DFT results

DFT-r2SCAN gives orthorhombic Bi2Hf46O94(O2) [No. 44] a magnetic moment per atom of 0.0 μB/atom.